DFT results

crystal & symmetry & system & functional & mobility of electrons at 600 K by AMSET [cm²/(V s)] & mobility of electrons at 600 K by AMSET along the second-best axis [cm²/(V s)] & share of polar phonons in the pure crystal's scattering of electrons at 600 K [%] & rate at which polar phonons scatter electrons in the pure crystal at 600 K [per ps] & mobility with 10¹⁹ electrons per cm³ at 600 K by AMSET [cm²/(V s)] & conductivity with 10¹⁹ electrons per cm³ at 600 K by AMSET [S/cm] \\
\hline
Ga$_{2}$Te$_{2}$Se & #9 & temperature: 600, bands: hse06, carriers: electrons, doping: 19 & AMSET without the carriers' screening of phonons (r2SCAN's bands fitted to HSE06's, with spin-orbit coupling) & 40 & 49 & 93 & 104.2 & 33 & 52 \\